According to DFT-HSE06, neutral interstitial H in rhombohedral SnGe5Si8 in No. 160 (42 atoms/cell) has a density of electronic states g(E) within roughly 0.4 eV on either side of the Fermi level of 0.057 states/eV per atom.

According to SevenNet-l3i5 (machine-learned potential), Cr on the W site in rhombohedral Hf2Ta2WC5 in No. 166 (1 out of 4) has a substitution energy E_sub of -0.1 eV.

At the DFT-r2SCAN level, In3Ga3AlSb7 in Cm shows an a-axis lattice constant of 7.743 Å, a unit cell dimension b of 4.470 Å and a c-axis length of 25.73 Å.

According to r2SCAN+D3(BJ), Sb on the Te site (site 3 of 3) in monoclinic ordered MoVS2.5Te1.5 in No. 8 (1 out of 6) has a substitution energy E_sub of 0.6 eV.